Computed values

formula	space group	theory	remark	bulk resistivity at room temperature [μΩ cm]
LiAlSi	P4/nmm, No. 129	GGA-PBEsol	doubtful	80.8